According to hybrid DFT (HSE06), orthorhombic SrZrO$_{3}$ [Pnma] (under biaxial strain of +3% in the (100) plane, other dimensions fixed) (remark: doubtful) has a reciprocal of the direction-averaged inverse hole effective mass of 5.517 m_0.
At the DFT (PBEsol) level, ordered In$_{0.625}$Al$_{0.375}$P$_{0.125}$Sb$_{0.875}$ [Pmm2] (at the lattice parameters of Ga$_{5}$Al$_{3}$PSb$_{7}$) shows a reciprocal of the direction-averaged inverse hole effective mass of 0.126 m_0.